Calculated properties

Task: estimate the r2SCAN result for the (100) surface of TiNbO4 (Cmmm) (9.9 Å film).
Answer: surface formation energy 1.02 J/m2

Task: estimate the PBE result for Zn<sub>5</sub>MgO<sub>6</sub> (P3m1).
Answer: unit-cell parameter a 3.285 Å, unit-cell edge length c 15.80 Å, mass per unit volume 5.029 g/cm³, average nearest-neighbor distance 1.997 Å and mean Zn–neighbor distance (4 nearest neighbors) 2.002 Å

Q: What does LDA give for GaNi<sub>2</sub>As (Pmn2<sub>1</sub>)?
A: The DOS near E<sub>F</sub> (about ±0.2 eV) is 0.393 states/eV per atom.

Task: estimate the PET-OMat-S (machine-learned potential) result for a V<sub>Mn</sub><sup>0</sup> center in MnRb<sub>2</sub>S<sub>2</sub> (Ibam) (30-atom supercell, referenced to the pure elements) (remark: not the ground state).
Answer: energy of formation 1.18 eV

Q: What does PET-OMat-S+D3(BJ) (machine-learned potential) give for ordered LiTa<sub>0.5</sub>Nb<sub>0.5</sub>O<sub>3</sub> (R3)?
A: The maximum zone-centre phonon frequency ω<sub>max</sub> of the modelled cell is 882.2 1/cm and the ΔH<sub>mix</sub> relative to LiNbO<sub>3</sub> (R3c) and LiTaO<sub>3</sub> (R3c) is 2.594 meV per atom.

Task: estimate the HSE06 result for ordered Si<sub>0.5</sub>Ge<sub>0.5</sub> (I-4m2).
Answer: calculated bandgap energy 1.06 eV
Measurements on Si0.5Ge0.5 (alloy, amorphous) find an optical gap of 1.43 eV (film, hydrogenated a-Si,Ge:H, about 50 at.% Ge, magnetron sputtered, Tauc plot).

Q: What does r2SCAN give for the TlSe-type InTlS<sub>2</sub> (100) surface (film 11.6 angstroms in thickness)?
A: The VBM depth below vacuum is 6.15 eV.

Q: What does MACE-MPA-0+D3(BJ) (machine-learned potential) give for a V<sub>O</sub><sup>0</sup> center (next to 6 Zn) in ordered Mg<sub>0.5</sub>Zn<sub>0.5</sub>O (P-3m1) (48-atom supercell, referenced to the pure elements)?
A: The energy of formation is 4.84 eV.